* tetragonal ordered In0.25Al0.75P (#115): r²SCAN+rVV10 theoretical E_g 1.82 eV
* trigonal SnCaTeO6 (#149), [1-100] axis strained uniaxially by +3%: RS-DDH theoretical E_g 5.48 eV
* tetragonal Fe3MnTe4 (#111): PBEsol+DMFT theoretical E_g 0.00 eV
* Mg2Pb2SnSe5 (I4/mmm), at 4 GPa: HSE06 theoretical E_g 0.32 eV
* monoclinic Cd2Ba3P4 (#12): HISS theoretical E_g 0.00 eV
* orthorhombic NaAuS (#63): HSE06 theoretical E_g 2.99 eV
* kesterite Cu2ZnSnSe4 (I-4): r²SCAN0 theoretical E_g 1.61 eV [measured: band gap 1.0 eV (tetragonal)]
* rhombohedral Cd2Pb2S3Se (#160), same cell size and shape as Pb2Zn2S3Se: GW (G0W0@r²SCAN) theoretical E_g 0.88 eV